Formula & System & Theory & Remark & Bader charge of the attacked La [e] & Bader charge of the leaving O [e] & Bader charge of the molecule's O [e] & Bader charge of the transferred H [e] \\
\hline
La$_2$Hf$_2$O$_7$ with an amorphous structure & reaction La-O + H2O → La-OH + H-O of one molecule with one La-O bond, at one 2.5 Å bond picked for a low product, with the attacked La bonded to 7 O, and the leaving O to 2 Hf and 1 La at angles of 105° and 108° to the bond, at the transition state & r2SCAN+rVV10 & a learned potential made the glass; other bonds change too; the attacked bond doesn't fully break & 2.16 & -1.35 & -1.31 & 0.64 \\